DFT results

At the DFT (r2SCAN) level, Rh on Ba's site in rhombohedral BaTiO3 in R3m (remark: this charge state isn't settled) shows a Q_Bader(Rh), q = +3 of 1.71 e.
At the DFT (r2SCAN) level, a rhodium dopant on a boron site in zinc-blende BP in F-43m, no. 216 shows a Q_Bader(Rh), q = +2 of -0.20 e, a Q_Bader(Rh), q = +1 of -0.26 e, a Q_Bader(Rh), q = 0 of -0.28 e and a Q_Bader(Rh), q = -1 of -0.36 e.